Computed values

| compound | system | functional | remark | result |
|---|---|---|---|---|
| otherwise clean Si(001)-2×1 in which one C atom replaces the first atom's dimer partner | reaction Cl* + H* → HCl(g) (recombinative desorption) at neighbouring atoms of two dimers in one row (Si-Cl and Si-H), slab model with a 2.36 nm² lateral cell | RPBE//r2SCAN+rVV10 | r2SCAN+rVV10 missed its lab check on barriers; no saddle was found | activation barrier from the start of the path 1.94 eV; max(E$_{j}$ − E$_{i}$) over all states i and later states j of the reaction path, including the desorbed state 1.98 eV |
| H-covered diamond(001)-2×1 | reaction H(g) + H* → H2(g) (abstraction by a radical) at a surface C atom, slab model with a 1.01 nm² lateral cell | r2SCAN+rVV10 | this method missed its lab check on barriers | ΔE‡ (from the adsorbed state) 0.16 eV; TS energy vs. separated reactants 0.07 eV; reverse activation barrier measured from the adsorbed final state 0.23 eV; max(E$_{j}$ − E$_{i}$) over all states i and later states j of the reaction path, including the desorbed state 0.16 eV |
| Cu (111), bare | reaction Et2S → C4H9S* + H* (by C-H scission; Et2S = diethyl sulfide), 0.88 nm² of surface per supercell | rev-vdW-DF2//r2SCAN+rVV10 | r2SCAN+rVV10 missed its lab check on barriers | barrier height measured from the adsorbed state 1.44 eV; apparent activation energy relative to the separated reactants 0.48 eV |
| Pt (111), bare | reaction HfI4 → HfI3* + I*, 1.07 nm² of surface per supercell | optB88-vdW//r2SCAN+rVV10 | r2SCAN+rVV10 missed its lab check on barriers; its electronic state is in doubt | barrier height measured from the adsorbed state 0.07 eV; apparent activation energy relative to the separated reactants -3.54 eV |
| 0.25 ML O(hcp)/Ru(0001) in the (2×2) phase | reaction aniline → NHPh* + H* (by N-H scission, with the H going to the surface's O), 1.01 nm² of surface per supercell | r2SCAN+rVV10 | this method missed its lab check on barriers; the saddle may be that of another motion | barrier height measured from the adsorbed state 0.93 eV; apparent activation energy relative to the separated reactants -0.85 eV |
| Cu2O(100) with 5.6 bridging OH per nm² (a model of copper's native oxide) | reaction O-H* + Ru(cymene)(chd) → O-Ru(cymene)(chd·H)* (Ru(cymene)(chd) = (1,3-cyclohexadiene)(p-cymene)ruthenium), 1.43 nm² cell | rev-vdW-DF2//r2SCAN+rVV10 | r2SCAN+rVV10 missed its lab check on barriers; a lower path may exist; crowded by its periodic images | barrier height measured from the adsorbed state 1.33 eV |
| amorphous SiN:H containing 20 at.% hydrogen (modeled as Si$_{44}$N$_{62}$H$_{26}$) | reaction Si-H + H2S → Si-SH + H2 of one molecule with one Si-H bond, mean of representative bonds, n = 3 | rev-vdW-DF2 on r2SCAN+rVV10 geometries | barely checked against measurements; the glass is a bond-switching model; probably about 0.2 eV too low, to judge by coupled cluster on molecules; at some sites it includes the molecule's move from another atom, where it may react more easily | barrier to reaction from the molecule's energetically most favourable state beside the bond 1.31 eV |
| otherwise clean Ge(001)-2×1 under −1.5% in-plane strain | reaction Cl* + H* → HCl(g) (recombinative desorption) at neighbouring atoms of two dimers in one row (Ge-Cl and Ge-H), slab model with a 2.48 nm² lateral cell | rev-vdW-DF2//r2SCAN+rVV10 | r2SCAN+rVV10 missed its lab check on barriers | activation barrier 1.11 eV; reverse activation barrier measured from the adsorbed final state 0.02 eV; max(E$_{j}$ − E$_{i}$) over all states i and later states j of the reaction path, including the desorbed state 1.42 eV |
| α-cristobalite SiO$_{2}$(101) with a single-silanol surface concentration of 4.9 × 10¹⁴ cm⁻² | reaction O-Zr(C5H5)(NMe2)2* + NH2 → O-Zr(C5H5)(NMe2)(NMeCH2)* + NH3 (hydrogen abstraction by a radical; following O-H* + ZrCp(NMe2)3 → O-Zr(C5H5)(NMe2)2* + HNMe2; the grafted Zr is bonded to one O of the surface), simulation box cross-sectional area: 1.63 nm2 | HSE06-D3(BJ)//r2SCAN+rVV10 | not checked against measurements; depends by tenths of an eV on whether the radical is hydrogen-bonded; depends on whether the radical takes a hydrogen bond | intrinsic activation energy (adsorbed state to transition state) 0.10 eV; energy of the transition state with respect to the infinitely separated reactants -0.09 eV; E(TS) − E(adsorbed products) 1.40 eV; overall barrier E$_{b}$ (biggest climb from any state to a downstream state, up to and including desorption) 0.67 eV |
| chlorinated m-HfO$_{2}$($\bar{1}$11), Cl areal density 9.2 × 10¹⁴ cm⁻² | ligand transfer Cl* + HCOOH → HCOO* + HCl, which hands HCOO to a top Hf atom (originally bonded to 4 O and 3 Cl), periodic surface cell, 1.31 nm² in area | RPBE//r2SCAN+rVV10 | r2SCAN+rVV10 missed its lab check on barriers; a lower path may exist; includes the strain of a crowded layer | barrier height measured from the adsorbed state 0.80 eV; E$_{TS}$ relative to the separated reactants 1.19 eV |
| Si(100)-(2×1), with one Cl on each dimer atom | etch step (*O)(*Si)(*SiCl)SiCl + HCl(g) → (*O)(*SiCl)SiCl2 + *SiH (HCl breaking the Si-Si back bond; O inserted in one of its back bonds), 1.18 nm² cell | RPBE//r2SCAN+rVV10 | r2SCAN+rVV10 missed its lab check on barriers; a lower path may exist | barrier height ΔE‡ above the adsorbed pre-reaction complex 2.33 eV; E$_{TS}$ (relative to separated reactants) 2.39 eV; back-reaction barrier 2.16 eV; effective activation energy E$_{a}$,eff (greatest rise from any state to any later state) 2.39 eV |
| biaxially strained (+1.5%) GaN(0001) with H termination outside the reaction site | reaction NH2* + H* → NH3(g) (recombinative desorption) at two neighbouring top atoms (Ga-NH2 and Ga-H), H coverage of 3/4 monolayer, surface supercell of 1.08 nm² | r2SCAN+rVV10 | this method missed its lab check on barriers | activation barrier 1.32 eV; reverse activation barrier measured from the adsorbed final state 0.49 eV; max(E$_{j}$ − E$_{i}$) over all states i and later states j of the reaction path, including the desorbed state 2.56 eV |
| a-WO$_{3}$ with 4.1 OH/nm² (W native oxide model) | reaction pyridine → C5H4N* + H* (by C-H scission), 1.46 nm² of surface per supercell | rev-vdW-DF2//r2SCAN+rVV10 | r2SCAN+rVV10 missed its lab check on barriers; a lower path may exist; one patch of a glass that a learned potential made | barrier height measured from the adsorbed state 2.58 eV; apparent activation energy relative to the separated reactants 1.48 eV |
| Mo (110), bare | reaction SiH3(NiPr2) → SiH3* + NiPr2* (SiH3(NiPr2) = (diisopropylamino)silane), 1.12 nm² of surface per supercell | RPBE//r2SCAN+rVV10 | r2SCAN+rVV10 missed its lab check on barriers | barrier height measured from the adsorbed state 1.32 eV; apparent activation energy relative to the separated reactants -0.46 eV |
| amorphous Al2O3 with 7.2 OH per nm² | reaction BCl3 → BCl2* + Cl*, 1.11 nm² cell | rev-vdW-DF2//r2SCAN+rVV10 | r2SCAN+rVV10 missed its lab check on barriers; includes a surface proton's move; one patch of a glass that a learned potential made; other bonds change too; the slab has a lower form | barrier height measured from the adsorbed state 0.40 eV |
| amorphous Si$_{3}$N$_{4}$ with 4.3 NH$_{2}$ and 4.3 NH per 100 Å² of surface | reaction [C2H3O2]* + Hf(NEtMe)4 → NEtMe* + [C2H3O2]Hf(NEtMe)3 (Hf(NEtMe)4 = tetrakis(ethylmethylamido)hafnium) at a full inhibitor layer of acetic acid (bound by AcOH + NH2* → C2H3O2* + NH3; 4.3 per nm²), less one molecule per cell,, 1.16 nm² of surface per supercell | rev-vdW-DF2//r2SCAN+rVV10 | not checked against measurements; crowded by its periodic images; from a constrained structure, not a true saddle; its edge-sharing tetrahedra may be unusually reactive; one patch of a glass that a learned potential made; the slab has a lower form | barrier height measured from the adsorbed state 2.17 eV |